Calculated properties

r2SCAN+rVV10 run on rock salt ZnO with uncompensated vacancies on 6.25% of the O sites, stress-free, Zn48O45 cell (remark: an electronic state is unsure) finished: cell volume divided by the number of cation sites = 19.12 Å3
r2SCAN+rVV10 run on vacuum-separated HfO2 (101) slab containing 8 cation planes and constructed from the non-centrosymmetric orthorhombic structure (space group Pca2_1), polar axis c, with 1 × (O replaced by N on the positive face and H⁺ added on the negative face) per 36 Å² cell (remark: not checked against measurements) finished: average net cation charge from Bader analysis in cation layer 7, counted from the face with positive bound charge = 2.66 e, average net cation charge from Bader analysis in cation layer 8, counted from the face with positive bound charge = 2.60 e
r2SCAN+rVV10//rev-vdW-DF2 run on the reaction cyclo[CH(O)CHCHCHCHCH]* → cyclo[CCH(O)CHCHCHCH]* + H* on Mo(111) (remark: not checked against measurements) finished: reaction energy for separately adsorbed reactants and products = -0.31 eV
RPBE on rescaled rev-vdW-DF2 geometries run on layer of atomic F on the Ni/Si-terminated NiSi(111) surface, axes b < a < c, 5.2 F atoms/nm² (remark: the same calculation in rev-vdW-DF2 missed its lab check on pure metals) finished: mean adsorption energy per F atom (F taken from gaseous HF minus ½ H2, negative if exothermic) = -1.38 eV